When YNi$_{5}$Al in Pnma, #62 is calculated with DFT-r2SCAN, the 4d orbital population per Y atom (occupied states) is 2.4, the normalized first moment of the occupied Y 4d projected density of states about E$_{F}$ is -2.88 eV, the 3d orbital population per Ni atom (occupied states) is 8.9, the normalized first moment of the occupied Ni 3d projected density of states about E$_{F}$ is -1.96 eV, the 3p orbital population per Al atom (occupied states) is 2.4 and the normalized first moment of the occupied Al 3p projected density of states about E$_{F}$ is -3.49 eV.
We ran DFT-r2SCAN on Rh2CrGa in Fm-3m and found that its 4p orbital population per Ga atom (occupied states) is 2.2 and its normalized first moment of the occupied Ga 4p projected density of states about E$_{F}$ is -4.05 eV.
We ran DFT-r2SCAN on HfMnP in Pnma, #62 and found that its 5d orbital population per Hf atom (occupied states) is 3.3, its normalized first moment of the occupied Hf 5d projected density of states about E$_{F}$ is -3.25 eV, its 3d orbital population per Mn atom (occupied states) is 5.9, its normalized first moment of the occupied Mn 3d projected density of states about E$_{F}$ is -2.30 eV, its 3p orbital population per P atom (occupied states) is 3.7 and its normalized first moment of the occupied P 3p projected density of states about E$_{F}$ is -5.19 eV.
We ran DFT-r2SCAN on Hf2W4Al3C3 in C2/c and found that its 5d orbital population per Hf atom (occupied states) is 3.0, its normalized first moment of the occupied Hf 5d projected density of states about E$_{F}$ is -3.16 eV, its 5d orbital population per W atom (occupied states) is 4.9, its normalized first moment of the occupied W 5d projected density of states about E$_{F}$ is -3.71 eV, its 3p orbital population per Al atom (occupied states) is 2.3 and its normalized first moment of the occupied Al 3p projected density of states about E$_{F}$ is -3.81 eV.
When BaMgAsF in P4/nmm is calculated with DFT-r2SCAN, the 2p orbital population per F atom (occupied states) is 5.7 and the band center ε_2p − E$_{VBM}$ of occupied F states is -5.18 eV.
When ZrCrNi$_{4}$ in F$\bar{4}$3m, #216 is calculated with DFT-r2SCAN, the 4d orbital population per Zr atom (occupied states) is 3.2, the normalized first moment of the occupied Zr 4d projected density of states about E$_{F}$ is -2.68 eV, the 3d orbital population per Cr atom (occupied states) is 5.0, the normalized first moment of the occupied Cr 3d projected density of states about E$_{F}$ is -1.83 eV, the 3d orbital population per Ni atom (occupied states) is 8.8 and the normalized first moment of the occupied Ni 3d projected density of states about E$_{F}$ is -2.13 eV.
We ran r2SCAN+U on Gd$_{3}$FeO$_{6}$ in Cmc2$_{1}$, #36 and found that its 5d orbital population per Gd atom (occupied states) is 1.2, its band center ε_5d − E$_{VBM}$ of occupied Gd states is -2.42 eV, its 4f orbital population per Gd atom (occupied states) is 7.1, its band center ε_4f − E$_{VBM}$ of occupied Gd states is -2.15 eV, its 3d orbital population per Fe atom (occupied states) is 5.7 and its band center ε_3d − E$_{VBM}$ of occupied Fe states is -4.87 eV.
When Cr6CN3 in R3 is calculated with DFT-r2SCAN, the 3d orbital population per Cr atom (occupied states) is 4.8, the normalized first moment of the occupied Cr 3d projected density of states about E$_{F}$ is -2.67 eV, the 2p orbital population per C atom (occupied states) is 3.3, the normalized first moment of the occupied C 2p projected density of states about E$_{F}$ is -4.79 eV, the 2p orbital population per N atom (occupied states) is 4.1 and the normalized first moment of the occupied N 2p projected density of states about E$_{F}$ is -6.21 eV.
When CoRuO$_{4}$ in I4$_{1}$md, #109 is calculated with r2SCAN+U, the 3d orbital population per Co atom (occupied states) is 7.1, the normalized first moment of the occupied Co 3d projected density of states about E$_{F}$ is -3.01 eV, the 4d orbital population per Ru atom (occupied states) is 5.7, the normalized first moment of the occupied Ru 4d projected density of states about E$_{F}$ is -3.82 eV, the 2p orbital population per O atom (occupied states) is 4.8 and the normalized first moment of the occupied O 2p projected density of states about E$_{F}$ is -4.35 eV.
We ran r2SCAN+U on RaSrCu$_{3}$AmO$_{7}$ in Pmm2, #25 and found that its 2p orbital population per O atom (occupied states) is 5.1 and its normalized first moment of the occupied O 2p projected density of states about E$_{F}$ is -3.10 eV.
When Na$_{2}$Cu$_{2}$MnTe$_{4}$ in C2/m, #12 is calculated with DFT-r2SCAN, the 5p orbital population per Te atom (occupied states) is 4.8 and the normalized first moment of the occupied Te 5p projected density of states about E$_{F}$ is -2.65 eV.
We ran DFT-r2SCAN on Pt3In2Sn2 in C2/m and found that its 5d orbital population per Pt atom (occupied states) is 9.0, its normalized first moment of the occupied Pt 5d projected density of states about E$_{F}$ is -3.58 eV, its 5s orbital population per In atom (occupied states) is 1.2, its normalized first moment of the occupied In 5s projected density of states about E$_{F}$ is -5.76 eV, its 5p orbital population per In atom (occupied states) is 1.9 and its normalized first moment of the occupied In 5p projected density of states about E$_{F}$ is -3.90 eV.
We ran r2SCAN+rVV10 on BaCdPoO in P6$_{3}$mc, #186 and found that its 2p orbital population per O atom (occupied states) is 5.3 and its band center ε_2p − E$_{VBM}$ of occupied O states is -2.02 eV.
When Sr$_{2}$MgIn$_{3}$Al$_{4}$ in P$\bar{4}$m2, #115 is calculated with DFT-r2SCAN, the 5s orbital population per In atom (occupied states) is 1.1, the normalized first moment of the occupied In 5s projected density of states about E$_{F}$ is -6.47 eV, the 5p orbital population per In atom (occupied states) is 2.6, the normalized first moment of the occupied In 5p projected density of states about E$_{F}$ is -3.03 eV, the 3p orbital population per Al atom (occupied states) is 2.5 and the normalized first moment of the occupied Al 3p projected density of states about E$_{F}$ is -2.85 eV.
When La2Sc2Ga2O in I4/mmm is calculated with DFT-r2SCAN, the 4s orbital population per Ga atom (occupied states) is 1.2, the normalized first moment of the occupied Ga 4s projected density of states about E$_{F}$ is -6.03 eV, the 4p orbital population per Ga atom (occupied states) is 2.5, the normalized first moment of the occupied Ga 4p projected density of states about E$_{F}$ is -1.37 eV, the 2p orbital population per O atom (occupied states) is 4.9 and the normalized first moment of the occupied O 2p projected density of states about E$_{F}$ is -6.09 eV.
We ran DFT-r2SCAN on Na$_{5}$Ho$_{4}$Si$_{4}$O$_{16}$F in I$\bar{4}$, #82 and found that its 2p orbital population per F atom (occupied states) is 5.6 and its band center ε_2p − E$_{VBM}$ of occupied F states is -3.29 eV.